Simulation summary

1. Ga2Al3P5 [R3m], (11-20) surface, 3.9 Å film: HSEsol CBM depth below vacuum 3.57 eV
2. Pb4SSe3 [Pmm2]: HSE calculated widest gap in the density of states around EF 0.671 eV, calculated E_LUMO − E_HOMO 0.671 eV
3. Nb [P6_3/mmc, hexagonal], vanadium substitutional (16-fold site), 1 out of 36: SevenNet-l3i5 (machine-learned potential) substitutional energy 1.23 eV
4. Pd5Sn [R32, rhombohedral]: HISS+SOC calculated energy band gap 0.00 eV
5. CoSeBr [C2/m, monoclinic], 2D form, 1-layer slab: rVV10 VBM depth below vacuum 5.58 eV
6. Pd8In [I4/mmm, tetragonal]: BEEF-vdW average DOS within approximately ±0.2 eV of the Fermi level 1.160 states/eV per atom
7. TiW2Mn [F-43m], Mo substituting for Mn, 1 in 8: BEEF-vdW (remark: doubtful: it includes the strain energy of another functional's geometry) substitutional energy 0.06 eV
8. ThOs2 [Fd-3m], neutral Os vacancy, 24-atom cell: GGA-PBEsol average DOS within approximately ±0.4 eV of the Fermi level 1.011 states/eV per atom